Computed values

At the r2SCAN+rVV10 level, ZnN2O2F4 (P21/c) shows a magnetic moment of 0.00 μ_B/atom.
According to a learned potential, harmonic, on a structure that the potential relaxed and DFT didn't, TeS2O8 (P-3) has a wavenumber of the lowest-lying q = 0 optical phonon computed with an ML potential (negative for an unstable mode) of -104 1/cm, a highest zone-centre mode wavenumber from an ML force field neglecting LO/TO splitting of 1424 1/cm, a lowest phonon frequency at cell-doubling wavevectors from a machine-learning potential (negative if imaginary) of -155 1/cm, a most negative phonon frequency (MLIP, 0 if no imaginary modes) of -155 1/cm and a phonon ω_max (MLIP) of 1432 1/cm.
According to DFT-r2SCAN, cubic Nb₂O₃F₃ (F4̄3m) has a mass density of 3.12 g cm⁻³, an energy above the convex hull of competing phases of 105 meV per atom, a cohesive energy (E_coh) of 6.04 eV/atom and a density of states at the Fermi level of 0.11 per eV per atom.
At the r2SCAN+rVV10 level, Al3Ge10P3 (Pmm2) shows a calculated energy gap of 0.50 eV.
According to DFT-HSE06, tetragonal DyBiO₄ (I4₁/a) (remark: 4f moments left out) has a magnetic moment of 0.00 μ_B/atom.
At the DFT-HSE06 level, tetragonal Os₃Al₂Ge₂Si (P4̄n2) shows a mean atomic volume of 14.4 Å³ per atom.
At the r2SCAN+rVV10 level, tetragonal Y₂BiTe₃ (P4̄m2) shows an E_form of -1.30 eV/atom.
According to r2SCAN+rVV10, tetragonal Ag₂MgSnS₄ (I4̄) has a magnetic moment of 0.00 μ_B/atom.